Calculated properties

We ran r2SCAN+rVV10 on VTeS2 in P2/m and found that its DOS at the Fermi level is 0.38 per eV per atom.
We ran r2SCAN on the Ti-Fe-Co compound Ti5Fe4Co in P4/mmm and found that its DOS at the Fermi level is 0.42 per eV per atom.
We ran r2SCAN on Ca2Pt4ZnGa3 in P-4m2 and found that its DOS at the Fermi level is 0.35 per eV per atom.
When palladium bismuth phosphide (Pd3BiP) in Pnma is calculated with r2SCAN, the DOS at the Fermi level is 0.45 per eV per atom.
We ran r2SCAN on gadolinium titanium germanide (Gd2Ti3Ge4) in Pnma and found that its DOS at the Fermi level is 0.50 per eV per atom.
When the Ti-Nb-Al compound Ti6NbAl5 in Cmmm is calculated with r2SCAN, the DOS at the Fermi level is 0.78 per eV per atom.
We ran r2SCAN+U+rVV10 on TlCu2OsCl8 in P-1 and found that its DOS at the Fermi level is 0.18 per eV per atom.
We ran r2SCAN on the Sc-Rh-Bi compound Sc6RhBi2 in P-62m and found that its DOS at the Fermi level is 0.58 per eV per atom.